Formula, Symmetry, Case, Method, Remark, Result
Al2O3 on In0.5Ga0.5As(110), -, model's only Al atom bonded to three O and one As in the amorphous Al2O3 in a stack, PBEsol on HSE06 geometries, atoms' shifts narrowly missed their lab check; one small model of the interface; the alloy is an ordered stand-in; the frozen core made Al's shifts 12% off in test molecules, aluminum 2p core-level binding-energy shift (initial state) from the average over the amorphous Al2O3 interior -0.65 eV
zinc-blende gallium monoarsenide, -, "Nb replacing Ga (Nb_Ga), neutral, 2 unpaired electrons, 1e20 defects/cm³, 300 K, relaxation-time approximation", r²SCAN + T-matrix and Boltzmann transport, this method missed its lab check; leaves out scattering by the defect's spin or reorientation, phonon frequency at 50% thermal conductivity accumulation 1.6 THz; phonon mean free path ℓ at which the normalised accumulated κ is 50% 160 nm
bare TiN(100) surface, -, "ordered monolayer of the phosphonic acid C6H7O3P (R-PO(OH)2 → RPO3* + H2, R = phenyl), 4.48 molecules per nm², 2 per cell", rev-vdW-DF2, -, avg. no. of bonds to substrate 3 per molecule; mean O_ads–Ti_surf bond length 1.98 Å
amorphous 1:1:2 indium-gallium-zinc oxide, -, "Zn atom (neighbours O at 2.04, 2.09, 2.11, 2.12 and 2.17 Å; H at 1.75 Å; nearest metal In at 3.00 Å; 1.75 Å from the defect) at interstitial H (charge 0; as H on metal; nearest metals Zn at 1.7 Å, Zn at 2.3 Å, In at 2.7 Å, Ga at 2.7 Å and Zn at 3.0 Å)", r2SCAN meta-GGA, a learned potential made the glass; this form is never the stable one in HSE06, integrated s spin density within the atom's PAW sphere -0.007 electrons; on-site p spin magnetisation within the PAW radius 0.009 electrons; net spin of d character in the atom's projector augmented-wave sphere 0.062 electrons
polar orthorhombic ZrO2 (space group 29) with cation-site Ba at 3.12% and compensating O vacancies on 1.56% of the O sublattice, -, "(111) film at 0% biaxial strain, one quasi-random Zr31BaO63 cell, uniform polarization reversal with oxygen crossing the cation planes, through Pbcm", HSE06 on r²SCAN+rVV10 geometries, -, theoretical bandgap (at the transition state) 4.97 eV
amorphous-phase Ga2O3, -, "O atom (of a hydroxyl; neighbours Ga at 1.86 Å (which has 4 O), Ga at 1.96 Å (5 O); H at 0.994 Å; 0.99 Å from the defect) at interstitial H (charge +1; as a hydroxyl; nearest metals Ga at 2.4 Å, Ga at 2.5 Å, Ga at 2.6 Å, Ga at 2.7 Å and Ga at 3.2 Å)", LAK on r²SCAN geometries, such values missed their lab check; a learned potential made the glass, nuclear quadrupole coupling constant C_Q of ¹⁷O 6.08 MHz; EFG asymmetry parameter η 0.73
Ta (elemental tantalum), Im-3m, "freestanding nanowire (growth direction [111], diameter 1.24 nm), 19 atoms per repeat", PBEsol on rescaled r²SCAN geometries, not checked against measurements, energy per atom relative to the bulk crystal at 0 K 0.995 eV atom⁻¹; surface excess energy based on nominal area at 0 K 2.77 J m-2
the first transition state in the aqueous cleavage of the Si-O bond of Si(OH)3-OSi(OH)3 (a cluster model of SiO2) by acid hydrolysis with H3O⁺, -, "no further explicit waters, etchant at 1 mol/L, associative path; at this point: Si-O forms", B3LYP-D4/C-PCM, -, Si(central)–O(leaving) bond length 1.753 Å; modulus of the imaginary frequency ω_i 74 1/cm; d(Si–O) of the forming bond 2.911 Å; angle of the bond being formed to the leaving-group bond 160 degrees
CH2CCHCCH adsorbed on Al/Ni-terminated NiAl(110), -, -, optB88-vdW//rev-vdW-DF2, the same calculation in rev-vdW-DF2 missed its lab check on binding energies, Gibbs free energy change on adsorption (harmonic) at 200 °C and 10 Pa -1.25 eV; Gibbs free energy change on adsorption (harmonic) at 300 °C and 10 Pa -0.93 eV; Gibbs free energy change on adsorption (harmonic) at 400 °C and 10 Pa -0.61 eV
wurtzite aluminium nitride, -, "O–vacancy complex (O_N–V_N), charge -1, spin 1/2, about Cs symmetry", DD-PBE0 on HSE06 geometries, -, total spin-up minus spin-down population of the Al atoms 0.72 electrons; total spin-up minus spin-down population of the N atoms 0.27 electrons; total spin-up minus spin-down population of the O atoms 0.01 electrons
Se vacancy with added O near the interface of amorphous HfO2 on monolayer WSe2, -, 1.6 Å into the monolayer WSe2 from interface 1, HSE06+D3(BJ), one site in one model, "total spin magnetic moment (q = 0) 0.00 Bohr magnetons; shortest bond length of the O atom, to W, charge state 0 2.066 Å; intrinsic atomic orbital (IAO) partial charge of O in charge state 0 -0.71 e"
the gas-phase reaction Al(N(CH3)2)(CH3)2 → AlH(CH3)2 + CH3NCH2, -, -, r²SCAN+rVV10//PBE0-D3(BJ), the same calculation in ωB97M-V missed its lab check, reaction enthalpy at 298 K 196.1 kJ/mol